First-principles data

Nd5O12Tc2 (space group #12) by r2SCAN shifted to the HSE06 gap => refractive index at 589 nm for light polarized at 4° to b 2.06, RI at 589 nm (6° from the c axis) 2.16, refractive index nearly perpendicular to (100) at a wavelength of 589 nm 2.36
Mo2O9SbTb (space group #15) by r2SCAN shifted to the HSE06 gap => RI at 589 nm (60° from the c axis) 2.08, refractive index nb at 589 nm 2.09, principal refractive index at 589 nm (26° from a) 2.12
CaI4Pb (space group #12) by r2SCAN shifted to the HSE06 gap + spin-orbit coupling => principal refractive index at 589 nm (13° from a) 2.38, RI at 589 nm (16° from the c axis) 2.47, refractive index nb at 589 nm 2.50
CsLiMgS2 (space group #119) by r2SCAN+rVV10 shifted to the HSE06 gap => index of refraction at 589 nm for light polarized perpendicular to the c-axis 1.99, refractive index at 589 nm for light polarized along c 1.98
C6H3OP (space group Pnma) by r2SCAN+rVV10 shifted to the HSE06 gap => refractive index na at 589 nm 1.81, refractive index nb at 589 nm 1.84, refractive index at 589 nm for light polarized along c 1.71
BiLa2Se6Tl3 (space group #12) by r2SCAN shifted to the HSE06 gap + spin-orbit coupling => RI at 589 nm (15° from the c axis) 4.00, principal refractive index at 589 nm (33° from a) 4.05, refractive index nb at 589 nm 4.06
Na2AgCdBr6 (space group P1) by r2SCAN+rVV10 shifted to the HSE06 gap => principal refractive index at 589 nm (26° from a) 1.89, RI at 589 nm (46° from the c axis) 1.79, refractive index at 589 nm for light polarized at 35° to b 2.13
C9H12N6O5 (space group #2) by r2SCAN+rVV10 shifted to the HSE06 gap => refractive index at 589 nm for light polarized at 41° to b 1.55, principal refractive index at 589 nm (5° from a) 1.77, RI at 589 nm (28° from the c axis) 2.06